First-principles data

We ran r2SCAN+rVV10 on the reaction Ru(EtCp)2 → C14H17Ru* + H* (by C-H scission; Ru(EtCp)2 = bis(ethylcyclopentadienyl)ruthenium) at a full inhibitor layer of pinacolborane (bound by HBpin → BC6H12O2* + ½ H2; 2.5 per nm²) on pristine Ru(0001) (simulation cell cross-section 1.57 nm²) and found that its Bader charge on the reacting C atom in the transition state is -0.17 e and its Bader charge on the reacting H atom in the transition state is -0.05 e.

We ran r2SCAN+rVV10 on the reaction C4H3S* + H2 → thiophene + H* at a full inhibitor layer of thiophene (bound by thiophene → C4H3S* + ½ H2; 4.7 per nm²) on pristine Cu(111) (simulation cell cross-section 1.48 nm²) and found that its Bader charge on the reacting C atom in the transition state is -0.47 e and its Bader charge on the reacting S atom in the transition state is 0.24 e.